Computed values

formula; case; theory; remark; result
a-SiO₂ (4.1 OH/nm²); "C atom (in C3H9OSi; bonded to 3 H and C) of the adsorbed product of the step O-H* + SiHMe(OEt)2 → O-SiHMe(OEt)* + EtOH, coverage 0.69 per nm²"; r²SCAN on r²SCAN+rVV10 geometries; "one small patch, and a learned potential made the glass; the surface is metastable, as it has a lower form; the product may have lower forms"; "Bader atomic charge q(C) in the electronic ground state 0.06 e; q_Bader(C) with the core hole (hole charge included) -1.12 e; adsorbate's uptake of Bader electrons in response to core ionisation (overstates the charge transfer) 0.05"
Si-precovered Mo(110) (10.7 Si per nm²) with adsorbed MoBr₄; 1.12 nm² cell; RPBE//rev-vdW-DF2; "the same calculation in rev-vdW-DF2 missed its lab check on clean surfaces; an adsorbed state may be short-lived; it may split as it lands; the clean surface was searched harder than the layer"; change in E_ads with respect to the pristine surface (positive = less strongly bound) 3.17 eV